Calculated properties

With PBEsol, we obtain for Co substituting for Cu in Ag2CuAlSe4 (I-4) (1 in 4) an a-axis lattice constant of 5.764 Å, a cell length c of 11.11 Å, a doped-site bond distance d$_{avg}$, averaged over the 4 nearest neighbours of 2.274 Å and a relative change in volume per atom of -0.297 %.

With r²SCAN, we obtain for YCu$_3$Al$_2$ (#63) an a-axis lattice constant of 9.490 Å, a lattice parameter b of 7.983 Å and a cell length c of 5.158 Å.

Calculations on substitutional molybdenum on the titanium site ($\mathrm{Mo_{Ti}}$) (8-fold site) in Ti$_3$Co$_5$ (#65) (1 out of 12) with PBEsol yield an a-axis lattice constant of 6.442 Å, a lattice parameter b of 7.617 Å, a cell length c of 3.845 Å, a doped-site bond distance d$_{avg}$, averaged over the 8 nearest neighbours of 2.428 Å and a relative change in volume per atom of 0.324 %.

With r²SCAN, we obtain for substitutional potassium on the barium site ($\mathrm{K_{Ba}}$) in BaSe$_2$S (#113) (1 out of 8) an a-axis lattice constant of 7.210 Å, a cell length c of 4.344 Å, a doped-site bond distance d$_{avg}$, averaged over the 12 nearest neighbours of 3.537 Å and a relative change in volume per atom of 0.269 %.